CoPtGa2Te6 (P21/m) | r2SCAN+rVV10 | E_form: -0.33 eV per atom
FeAs (P63/mmc) | r2SCAN | E_form: -0.06 eV per atom; vs measured: FeAs (westerveldite, Pnma): formation enthalpy -43.51 kJ/mol (298.15 K)